monoclinic TaBiBa$_2$O$_6$, -0.75% uniaxial strain along [001] by HSE06 → longest Ta bond length in the first coordination shell 1.995 Å, mean transverse normal strain 0.259 %
LuYH$_2$O$_2$S$_2$ in #6, +1.2% biaxial strain in the (001) plane by r2SCAN → longest O bond length in the first coordination shell 0.973 Å, strain perpendicular to the (001) plane -0.951 %
CoLiN in #31, +3% biaxial strain in the (010) plane by WC → D(E) averaged from about 0.2 eV below to about 0.2 eV above E$_F$ 0.553 states/eV per atom
La6InGa in P-6m2, at 1 GPa by BLYP → D(E) averaged from about 0.2 eV below to about 0.2 eV above E$_F$ 1.244 states/eV per atom